DFT results

At the r2SCAN+rVV10 level, Hf$_{0.5}$Zr$_{0.5}$O$_{2}$ + 6.25 at.% Sr (cation basis), orthorhombic Pbca, antipolar, with 3.12% of O sites empty to balance the dopant charge (ε$_{xx}$ = ε$_{yy}$ = -2% referred to the polar phase's (111) plane, this phase's own lowest-energy orientation, one SQS realization, Hf$_{15}$Zr$_{15}$Sr$_{2}$O$_{62}$) shows an effective coordination number of O of 3.3 and an average bond length l$_{av}$ of O of 2.122 Å. According to r2SCAN+rVV10, lanthanum and scandium co-doped monoclinic ZrO$_{2}$ (P21/c) on 3.12% and 3.12% of cation sites respectively, with 1.56% of O sites vacant for charge compensation (fully relaxed, single Zr$_{30}$LaScO$_{63}$ SQS) has an effective coordination number of O of 3.4 and an average bond length l$_{av}$ of O of 2.144 Å. At the r2SCAN+rVV10 level, antipolar orthorhombic (Pbca) Hf0.5Zr0.5O2 with Sc on 12.5% of the cation sites and compensating vacancies on 3.12% of the O sites (clamped to the polar phase's (001) plane at +2% biaxial strain, in its own lowest orientation, one quasi-random Hf14Zr14Sc4O62 cell) shows an effective coordination number of O of 3.4 and an average bond length l$_{av}$ of O of 2.142 Å. At the r2SCAN+rVV10 level, monoclinic (P21/c) Hf$_{0.5}$Zr$_{0.5}$O$_{2}$ with La on 3.12% of cation sites and H on 1.56% of anion sites (fully relaxed, single Zr$_{16}$Hf$_{15}$LaO$_{63}$H SQS) shows an effective coordination number of O of 3.4, an average bond length l$_{av}$ of O of 2.139 Å, an effective coordination number of H of 2.9 and an average bond length l$_{av}$ of H of 2.076 Å. According to r2SCAN+rVV10, Hf$_{0.5}$Zr$_{0.5}$O$_{2}$ + 12.5 at.% La (cation basis), orthorhombic Pbca, antipolar, with 3.12% of O sites empty to balance the dopant charge (ε$_{xx}$ = ε$_{yy}$ = -2% referred to the polar phase's (001) plane, this phase's own lowest-energy orientation, one SQS realization, Hf$_{14}$Zr$_{14}$La$_{4}$O$_{62}$) has an effective coordination number of O of 3.2 and an average bond length l$_{av}$ of O of 2.144 Å. At the r2SCAN+rVV10 level, Hf$_{0.5}$Zr$_{0.5}$O$_{2}$ (Pca2₁) doped with Sn at 6.25% of the cation sublattice ((111)-oriented film at +2% biaxial strain, single Hf$_{15}$Zr$_{15}$Sn$_{2}$O$_{64}$ special quasirandom structure) shows an effective coordination number of O of 3.3 and an average bond length l$_{av}$ of O of 2.141 Å. According to r2SCAN+rVV10, m-phase ZrO$_{2}$ (P21/c) containing barium at 3.12% and tungsten at 3.12% of all cations (fully relaxed, single Zr$_{30}$BaWO$_{64}$ SQS) has an effective coordination number of O of 3.3 and an average bond length l$_{av}$ of O of 2.136 Å. At the r2SCAN+rVV10 level, Mg- and Nb-codoped o-ZrO$_{2}$ (Pca2₁), Mg at 6.25% and Nb at 12.5% of the cation sublattice (fully relaxed, single Zr$_{26}$Nb$_{4}$Mg$_{2}$O$_{64}$ SQS) shows an effective coordination number of O of 3.3 and an average bond length l$_{av}$ of O of 2.123 Å. According to r2SCAN+rVV10, Hf$_{0.5}$Zr$_{0.5}$O$_{2}$:Y (Pca2₁, 12.5% cation-site substitution, 3.12% of O sites vacant for charge balance) (ε$_{xx}$ = ε$_{yy}$ = +2% referred to the polar phase's (001) plane, this phase's own lowest-energy orientation, one SQS realization, Hf$_{14}$Zr$_{14}$Y$_{4}$O$_{62}$) has an effective coordination number of O of 3.3 and an average bond length l$_{av}$ of O of 2.151 Å.